Calculated properties

* an O vacancy holding one H in amorphous InGaZnO4, charge -1, with H bonded to Ga at 1.61 Å, In at 1.98 Å, and 2.45 Å from the nearest O: r²SCAN (remark: a learned potential made the glass; this method's wavenumbers just missed their lab check) wavenumber of the stiffest harmonic H mode 1756 cm^-1, net charge on H by Bader partitioning -0.48 e